DFT results

rev-vdW-DF2 run on reaction Ru(C2H5)Cp(CO)2* → Ru(CH3CH)Cp(CO)2* + H* on Ru(0001) (remark: this method puts whole depositions too far uphill) finished: reaction energy relative to isolated adsorbed species, without coadsorbate interactions = -0.70 eV
optB88-vdW//rev-vdW-DF2 run on reaction MoH2(EtCp)* → MoH(EtCp)* + H* on Mo(110) (remark: this method puts whole depositions too far uphill) finished: reaction energy relative to isolated adsorbed species, without coadsorbate interactions = 0.04 eV